formula & system & method & remark & core-level Ir 4f7/2 binding energy (from the Fermi level, calibrated to one measured line) [eV] & core-level Ir 4f7/2 binding-energy shift (relative to the substrate's own line) [eV] \\
\hline
bare Ir(111) slab & surface Ir atom (bonded to 9 Ir, and to P of the adsorbate; 0.1 Å above the adsorbate-free surface's top heavy atom) beside reacted PH3 (split into PH2 (on Ir) and H (on Ir)), adsorbate coverage of 0.98 per nm² & RPBE ΔSCF on r²SCAN+rVV10 geometries & its lab check passed, but had no case like this; other products may be lower & 60.63 & -0.18 \\